DFT results

At the r2SCAN+rVV10 shifted to the HSE06 gap level, Ba3InS4Cl [I4/mcm] shows a refractive index perpendicular to the c axis at 589 nm of 2.23 and a RI at 589 nm (along c) of 2.29.

At the r2SCAN+rVV10 shifted to the HSE06 gap level, C10H9N3O2S2 [P-1, triclinic] shows a RI at 589 nm (55° from the c axis) of 1.59, a 589 nm refractive index along an indicatrix axis inclined at 23° to b of 2.06 and a refractive index at 589 nm in a direction 33° from the a axis of 3.14.

At the r2SCAN+rVV10 shifted to the HSE06 gap level, C14H18CuN4O14 [P-1, triclinic] shows a refractive index at 589 nm in a direction 44° from the a axis of 1.49, a 589 nm refractive index along an indicatrix axis inclined at 43° to b of 1.68 and a RI at 589 nm (27° from the c axis) of 1.77.

At the r2SCAN shifted to the HSE06 gap level, NaGaSiS4 [Cmcm, orthorhombic] shows an index of refraction along a at a wavelength of 589 nm of 2.08, a refractive index for 589 nm light polarised parallel to the b-axis of 2.23 and a RI at 589 nm (along c) of 2.24.

At the r2SCAN+rVV10 shifted to the HSE06 gap level, AcUZrS6 [P-31c, trigonal] shows a refractive index perpendicular to the c axis at 589 nm of 2.70 and a RI at 589 nm (along c) of 2.54.

At the r2SCAN+rVV10 shifted to the HSE06 gap level, C12H22Er2O23 [P1, triclinic] shows a RI at 589 nm (22° from the c axis) of 1.58, a 589 nm refractive index along an indicatrix axis inclined at 35° to b of 1.62 and a refractive index at 589 nm in a direction 43° from the a axis of 1.63.

At the r2SCAN+rVV10 shifted to the HSE06 gap level, KYSnBr6 [P-31c, trigonal] shows a refractive index perpendicular to the c axis at 589 nm of 2.02 and a RI at 589 nm (along c) of 1.94.

At the r2SCAN shifted to the HSE06 gap level, La6PtO12 [R-3, rhombohedral] shows a refractive index perpendicular to the c axis at 589 nm of 2.75 and a RI at 589 nm (along c) of 2.04.

At the r2SCAN shifted to the HSE06 gap level, OsSbAs [Pmn21] shows an index of refraction along a at a wavelength of 589 nm of 4.39, a refractive index for 589 nm light polarised parallel to the b-axis of 5.13 and a RI at 589 nm (along c) of 4.44.

According to r2SCAN+U shifted to the HSE06 gap, MnF3 [P-1] has a refractive index at 589 nm in a direction 39° from the a axis of 1.78, a 589 nm refractive index along an indicatrix axis inclined at 38° to b of 1.89 and a refractive index at 589 nm approximately along c* of 2.11.

At the r2SCAN+U shifted to the HSE06 gap level, NdDyCr2O8 [F222, orthorhombic] shows an index of refraction along a at a wavelength of 589 nm of 2.60, a refractive index for 589 nm light polarised parallel to the b-axis of 2.39 and a RI at 589 nm (along c) of 2.42.

At the r2SCAN shifted to the HSE06 gap level, Lu3O4Br [Cmcm] shows an index of refraction along a at a wavelength of 589 nm of 2.00, a refractive index for 589 nm light polarised parallel to the b-axis of 1.98 and a RI at 589 nm (along c) of 1.99.

At the r2SCAN+rVV10 shifted to the HSE06 gap level, Rb3BiNp2Te6 [C2/m, monoclinic] shows a refractive index at 589 nm approximately along c* of 2.65, a refractive index at 589 nm in a direction 30° from the a axis of 2.99 and a 589 nm refractive index along an indicatrix axis inclined at 30° to b of 3.24.

At the r2SCAN shifted to the HSE06 gap level, Li4PdP2S8 [P-1, triclinic] shows a refractive index at 589 nm in a direction 29° from the a axis of 2.16, a 589 nm refractive index along an indicatrix axis inclined at 35° to b of 2.24 and a RI at 589 nm (46° from the c axis) of 2.45.

At the r2SCAN+rVV10 shifted to the HSE06 gap level, Cs3LaPu2S6 [C2/m] shows a refractive index at 589 nm approximately along c* of 2.10, a refractive index at 589 nm in a direction 7° from the a axis of 2.29 and a refractive index for 589 nm light polarised parallel to the b-axis of 2.32.

According to r2SCAN+U shifted to the HSE06 gap, SrFeTeO6 [C2, monoclinic] has a refractive index at 589 nm in a direction 9° from the a axis of 1.08, a refractive index at 589 nm approximately along c* of 1.99 and a refractive index for 589 nm light polarised parallel to the b-axis of 2.93.

According to r2SCAN+U+rVV10 shifted to the HSE06 gap, Tl2Fe(CO3)2 [C2/m, monoclinic] has a refractive index n for 589 nm light polarised normal to (001) of 1.94, a refractive index at 589 nm in a direction 15° from the a axis of 2.21 and a 589 nm refractive index along an indicatrix axis inclined at 15° to b of 2.21.

According to r2SCAN+rVV10 shifted to the HSE06 gap, C16H22N8O [C2, monoclinic] has a refractive index for 589 nm light polarised parallel to the b-axis of 1.57, a RI at 589 nm (31° from the c axis) of 1.86 and a refractive index at 589 nm in a direction 59° from the a axis of 1.97.

At the r2SCAN shifted to the HSE06 gap level, K2Na2Sm4Ta2O13 [C2/c] shows a RI at 589 nm (44° from the c axis) of 1.89, a refractive index at 589 nm in a direction 18° from the a axis of 1.89 and a refractive index for 589 nm light polarised parallel to the b-axis of 1.90.

According to r2SCAN shifted to the HSE06 gap, SrBiO2(NO3) [Cm] has a RI at 589 nm (12° from the c axis) of 1.91, a refractive index for 589 nm light polarised parallel to the b-axis of 1.94 and a refractive index at 589 nm in a direction 11° from the a axis of 1.95.

At the r2SCAN shifted to the HSE06 gap level, Rb2Cu3PdF12 [R-3m, rhombohedral] shows a refractive index perpendicular to the c axis at 589 nm of 1.76 and a RI at 589 nm (along c) of 1.98.

At the r2SCAN+rVV10 shifted to the HSE06 gap level, Li2CeI6 [P-31m] shows a refractive index perpendicular to the c axis at 589 nm of 2.95 and a RI at 589 nm (along c) of 2.80.

According to r2SCAN shifted to the HSE06 gap, InTiTaO6 [P-31c, trigonal] has a refractive index perpendicular to the c axis at 589 nm of 2.28 and a RI at 589 nm (along c) of 2.12.

At the r2SCAN shifted to the HSE06 gap level, CaInF5 [Immm, orthorhombic] shows an index of refraction along a at a wavelength of 589 nm of 1.41, a refractive index for 589 nm light polarised parallel to the b-axis of 1.40 and a RI at 589 nm (along c) of 1.42.

According to r2SCAN+rVV10 shifted to the HSE06 gap, GeSeBr [C2/m, monoclinic] has a RI at 589 nm (59° from the c axis) of 2.44, a refractive index at 589 nm in a direction 17° from the a axis of 2.48 and a refractive index for 589 nm light polarised parallel to the b-axis of 2.49.

At the r2SCAN+U shifted to the HSE06 gap level, GdCrTeO6 [P-31c, trigonal] shows a refractive index perpendicular to the c axis at 589 nm of 2.02 and a RI at 589 nm (along c) of 1.94.

At the r2SCAN shifted to the HSE06 gap level, LiNb3Rh4Bi4 [I-42m, tetragonal] shows a refractive index perpendicular to the c axis at 589 nm of 6.66 and a RI at 589 nm (along c) of 6.25.

According to r2SCAN+rVV10 shifted to the HSE06 gap, CsTaSBr4 [C2, monoclinic] has a RI at 589 nm (50° from the c axis) of 2.13, a refractive index at 589 nm in a direction 30° from the a axis of 2.17 and a refractive index for 589 nm light polarised parallel to the b-axis of 2.25.

According to r2SCAN+rVV10 shifted to the HSE06 gap, (P3N5H5Cl4)(P2O2NCl4) [P-1] has a RI at 589 nm (27° from the c axis) of 1.69, a refractive index at 589 nm in a direction 28° from the a axis of 1.69 and a 589 nm refractive index along an indicatrix axis inclined at 33° to b of 1.73.

At the r2SCAN+rVV10 shifted to the HSE06 gap level, Tl2Te2O5 [P21/c] shows a refractive index at 589 nm in a direction 48° from the a axis of 2.30, a RI at 589 nm (22° from the c axis) of 2.40 and a refractive index for 589 nm light polarised parallel to the b-axis of 2.47.

At the r2SCAN shifted to the HSE06 gap level, Cm2CF2 [P-3m1] shows a refractive index perpendicular to the c axis at 589 nm of 3.56 and a RI at 589 nm (along c) of 2.90.

According to r2SCAN shifted to the HSE06 gap, NaY(CN2)2 [Pbcn, orthorhombic] has an index of refraction along a at a wavelength of 589 nm of 2.34, a refractive index for 589 nm light polarised parallel to the b-axis of 1.68 and a RI at 589 nm (along c) of 1.68.